Computed values

As measured, unstrained V4GaS8 (F-43m) has a saturation moment per atom of 0.062 μB. lacunar spinel V4GaS8 (space group F-43m) (+2.4% uniaxial strain along [001]) was studied in HSE, where its magnetic moment equals 0.38 μB/atom.

In the lab, NiPt (disordered, Fm-3m) shows a saturation moment per atom of 0.25 μB (disordered, vibrating sample magnetometer). L10 NiPt (space group P4/mmm) (spins alternating (110) planes) was studied in r²SCAN, where its magnetic moment equals 0.00 μB/atom.